Computed values

DD-PBE0 on HSE06 geometries gives Si replacing Hf next to a native O interstitial (Si_Hf–O_i) in ordered Hf0.5Zr0.5O2 (space group #7) (polar orthorhombic phase, Hf and Zr in alternate (001) planes, charge -1, spin 1/2, about C1 symmetry, nucleus: Hf with 7 O at 2.04 to 2.22 Å, 3.42 Å from the atom with the most spin) (remark: this charge is never the stable one; the isotropic part lacks core polarization) an isotropic ¹⁷⁷Hf hyperfine coupling a of -8.92 MHz and an axial ¹⁷⁷Hf hyperfine coupling b (A∥ = a + 2b) of 1.22 MHz.
rev-vdW-DF2 predicts that the reaction Ru(CH2CHCH2)2(cod)* → Ru(cyclo[CCH2CH2CHCHCH2CH2CH])(CH2CHCH2)2* + H* on Ru(0001) precovered with 7.5 CO per nm² (1.59 nm² cell, cod: 1,5-cyclooctadiene) (remark: this method missed its lab check on clean surfaces' barriers; the barrier may be too high, as the path starts above the reactants' lowest state) has an activation barrier from the adsorbed reactant of 1.56 eV.